DFT results

bare (110)-oriented tungsten surface, surface W atom (bonded to 10 W, and to I of the adsorbate; level with the adsorbate-free surface's top heavy atom; one of 10 alike) beside reacted SiI4 (split into Si (on W) and 4 × I (on W)), areal coverage of 0.88 per square nanometer by RPBE ΔSCF on r2SCAN+rVV10 geometries (remark: its lab check passed, but had no case like this; other products may be lower) → W 4f7/2 binding energy (referenced to the Fermi level, calibrated to one measured line) 31.18 eV, W 4f7/2 BE shift from the substrate signal -0.21 eV